DFT results

Compound, Case, Method, Remark, q at E_F of the electrode [e], Number of electrons transferred from the defect to the electrode (Bader), Closest Hf-Hf approach across the vacancy [Å]
oxygen vacancy in TiN(001)/m-HfO2(010)/TiN(001) stack with 7.5 extra O atoms per nm², "7.1 Å from the electrode's outer plane at interface 1, in the monoclinic HfO2, at a site bonded to 4 Hf, 9.4×10¹³ per cm²", DFT (r2SCAN), one site in one model; only metastable here, 1, 0.34, 3.53